Computed values

Pd impurity in the Σ5 (001) twist GB of fcc Rh, one solute atom per 0.72 nm² by RPBE (remark: the same calculation in r2SCAN missed its lab check) → energy change on moving the solute from a substitutional site in bulk Rh to the most stable segregation site -0.35 eV